Computed values

strontium gold germanide (Sr2Au6Ge) (Fm-3m) by DFT-PBEsol => density of states within about 0.2 eV of the Fermi level 0.324 states/eV per atom
MoCr2Ge (Ama2), at 6 GPa by rMS-RPBEl => density of states within about 0.2 eV of the Fermi level 0.657 states/eV per atom
Mo-Ir compound Mo4Ir (I4/m) by DFT-r2SCAN => density of states within about 0.2 eV of the Fermi level 1.058 states/eV per atom, shear modulus (Hill average) 84.66 GPa, Young's modulus (Hill average) 231.1 GPa, elastic constant C11 416.7 GPa, elastic constant C12 181.7 GPa, elastic constant C13 259.1 GPa
Hf2CSe MAX phase, (0001) in-plane biaxial strain of +0.8% by WC => density of states within about 0.2 eV of the Fermi level 0.178 states/eV per atom
Mg-Lu-Pd-In compound MgLuPd4In2 (R-3m), under uniaxial strain of +0.75% in the [0001] direction by LDA (VWN) => density of states within about 0.2 eV of the Fermi level 0.380 states/eV per atom
W-Os compound WOs3 (Pmmn) by DFT-PBEsol => density of states within about 0.2 eV of the Fermi level 0.781 states/eV per atom, shear modulus (Hill average) 238.9 GPa, Young's modulus (Hill average) 598.0 GPa, Poisson's ratio (Hill average) 0.252, longitudinal speed of sound in a polycrystal 5.737 km/s, transverse speed of sound in a polycrystal 3.305 km/s
Ti-Mo compound Ti4Mo (I4/m), under uniaxial strain of +1.5% in the [100] direction by DFT-HSE06 => density of states within about 0.2 eV of the Fermi level 0.953 states/eV per atom
Sc-Ru-Co compound Sc2Ru3Co (R-3m), under uniaxial strain of +1% in the [0001] direction by DFT (LDA) => density of states within about 0.2 eV of the Fermi level 0.934 states/eV per atom, largest spin moment on one atom 0.000 μB, energy relative to the unstrained cell 1.171 meV/atom, uniaxial stress, positive in tension 2.513 GPa
SrCa3Ge6 (Pm) by DFT-PBEsol => density of states within about 0.2 eV of the Fermi level 0.245 states/eV per atom
yttrium gallium germanide (YGaGe) (P6_3/mmc) by DFT-r2SCAN => density of states within about 0.2 eV of the Fermi level 0.282 states/eV per atom
FeNi2 (P-3m1) by LDA (VWN) => density of states within about 0.2 eV of the Fermi level 0.999 states/eV per atom, mean Fermi velocity 3.200 10⁵ m/s, spin polarisation near the Fermi level -40.24 %, largest spin moment on one atom 2.281 μB
NbW2Ge2Si4 (Fmm2), under uniaxial strain of -1.5% in the [010] direction by MS-PBEl => density of states within about 0.2 eV of the Fermi level 0.280 states/eV per atom